DFT results

| Formula | Space group | Case | Method | Result |
|---|---|---|---|---|
| GaAlSeS | P3m1 | -3% biaxial strain in the (0001) plane | r2SCAN+D3(BJ) | length of lattice vector a 3.557 Å; c-axis length 8.077 Å; calculated density 3.898 g cm⁻³; avg. NN distance r_NN 2.353 Å; minimum first-shell distance around Se 2.409 Å; maximum distance from Se to its first-shell neighbors 2.409 Å |
| ZnSnSb2 | I-42d | - | PET-OMAD-S (machine-learned potential) | volume 30.9 Å3/atom |
| SnGeSi | P-3m1 | +3% biaxial strain in the (0001) plane | WC+SOC | calculated band gap 0.00 eV |
| MgZn2S2Te | P3m1 | - | PET-OMat-S (machine-learned potential) | C44 19.19 GPa; ν (Hill average) 0.314; polycrystalline longitudinal sound velocity 4.548 km/s; v_t (polycrystal) 2.368 km/s; Debye temperature from elastic constants 272.6 K |